* gaseous Cd(OH), name: hydroxocadmium: ωB97X-D3(BJ) Cd-O distance 2.041 Å